DFT results

Formula; Symmetry; System; Theory; Result; measured
Zr₆Pb₂O; P4/mnc; -; r2SCAN; "lattice parameter along the a axis 6.166 angstrom; unit-cell edge length c 9.718 angstrom"; -
Hf₃ZrCo₂; Pmc2₁; Au substituting for Co (next to 5 Hf and 2 Zr), 1 of 8 replaced; r2SCAN; "lattice parameter along the a axis 4.416 angstrom; b lattice parameter 7.852 angstrom; unit-cell edge length c 6.397 angstrom; average bond length at the dopant site (7 nearest neighbors) 2.802 angstrom; volumetric strain based on volume per atom 2.247 %"; -
In2Se; C2/m; Cd substituting for In (next to 4 In and 2 Se), 1 in 16; PBEsol; "lattice parameter along the a axis 12.05 angstrom; b lattice parameter 4.221 angstrom; unit-cell edge length c 7.931 angstrom; average bond length at the dopant site (6 nearest neighbors) 2.976 angstrom; volumetric strain based on volume per atom -0.178 %"; -
WO3; Pbcn; V substituting for W, 1 in 8; PBEsol; "lattice parameter along the a axis 7.621 angstrom; b lattice parameter 7.618 angstrom; unit-cell edge length c 7.473 angstrom; average bond length at the dopant site (6 nearest neighbors) 1.896 angstrom; volumetric strain based on volume per atom -0.954 %"; -
phenacite-type Ge₃N₄; -; -; HSE06; "lattice parameter along the a axis 8.026 angstrom; unit-cell edge length c 3.074 angstrom; density 5.306 g/cm3; average nearest-neighbor distance ⟨d_NN⟩ 1.830 angstrom; separation of the closest pair of atoms 1.827 angstrom"; "a = 8.028, c = 3.077 Å (β); Ge3N4 (hexagonal): density 5.25 g/cm³ (powder, 298 K)"
Bi₂Ge₃O₉; P6₃/m; Ir substituting for Ge, 1 of 6 replaced; HSE06; "lattice parameter along the a axis 7.016 angstrom; unit-cell edge length c 10.11 angstrom; average bond length at the dopant site (4 nearest neighbors) 1.928 angstrom; volumetric strain based on volume per atom -2.639 %"; -
delafossite CuInO2; R-3m; Nb substituting for In, 14.3% Nb; r2SCAN; "lattice parameter along the a axis 3.328 angstrom; unit-cell edge length c 17.38 angstrom; volumetric strain based on volume per atom 0.948 %"; -
In₃P₂As; Pmm2; S substituting for As, 1 of 4 replaced; r2SCAN; "lattice parameter along the a axis 4.211 angstrom; b lattice parameter 12.75 angstrom; unit-cell edge length c 5.981 angstrom; average bond length at the dopant site (4 nearest neighbors) 2.648 angstrom; volumetric strain based on volume per atom 0.567 %"; -